Calculated properties

Within HISS, the orthorhombic Zn$_{5}$NiSc$_{6}$ (010) surface [Cmmm, No. 65] (film thickness 20.8 Å) is found to have a calculated band gap of 0.0 eV. An As atom occupying a Ti lattice site in cubic Laves phase Co$_{2}$Ti (1 out of 8) was studied in DFT (PBEsol), where its substitution energy equals 1.3 eV. rhombohedral Mo$_{3}$Ti$_{4}$ [R$\bar{3}$m, No. 166] was studied in HSEsol, where its density of states within about 0.2 eV of the Fermi level equals 0.975 states/eV per atom. A neutral Se vacancy in monoclinic FeKSSe [P2, No. 3] (32-atom simulation cell) was studied in r2SCAN meta-GGA, where its mean outward shift of the defect site's first shell of neighbours equals 0.370 Å and its largest shift of a host atom equals 0.392 Å. Within r²SCAN+D3(BJ)-ATM, a neutral Nb vacancy in a sheet of MoNbSe$_{4}$ (36-atom simulation cell) is found to have a work function of 5.4 eV. Within MACE-MPA-0 (machine-learned potential), monoclinic Ni$_{5}$CoRh$_{4}$ [C2/m, No. 12] is found to have a volume of 12 Å³ per atom. the hexagonal ZnCuY (10$\bar{1}$0) surface [P$\bar{6}$2m, No. 189] (film thickness 6.1 Å) was studied in r2SCAN meta-GGA, where its work function equals 3.0 eV. The (010) surface of LaCu2F6 [C2/m] (6.1 Å film) was studied in HSE06 hybrid DFT, where its ionization energy equals 5.1 eV. tetragonal NbSiSb [P4/nmm, No. 129] was studied in DFT (PBEsol) (remark: without LO-TO splitting), where its highest zone-center phonon equals 377 cm⁻¹. A neutral Nb vacancy (site 2 of 5) in Nb14WZn [P4/mmm] (32-atom cell, from the pure elements) was studied in r2SCAN meta-GGA, where its formation energy equals 2.5 eV. Within PET-OMAD-S (machine-learned potential), tetragonal SnCu$_{2}$MgTe$_{4}$ [P$\bar{4}$2m, No. 111] is found to have a formation energy of -0.3 eV per atom. Within DFT (PBEsol), monoclinic calcium monoaluminate [P2$_{1}$/m, No. 11] is found to have a formation energy of -3.2 eV per atom. As measured, CaAl2O4 (P21/c) has a formation enthalpy of -2323 kJ/mol (298 K). Within r2SCAN meta-GGA, the (100) surface of RbCuO2 [C2/c] (9.6 Å film) is found to have an ionization energy of 5.1 eV. monoclinic Ta$_{5}$S$_{8}$ [C2/m, No. 12] was studied in PET-OMat-S (machine-learned potential), where its formation energy equals -1.0 eV per atom. A slab model of the (10$\bar{1}$0) surface of AuPd$_{2}$Sc$_{3}$Mg$_{3}$ (≈12-Å-thick layer with the outermost Mg substituted by In, indices in the ordered crystal's lattice basis) was studied in GAM, where its calculated band gap equals 0.0 eV. the monoclinic Pd$_{5}$Pt$_{2}$Fe$_{2}$ (010) surface [C2/m, No. 12] (film thickness 7.6 Å) was studied in EAM (force field), where its surface energy equals 2.0 J/m².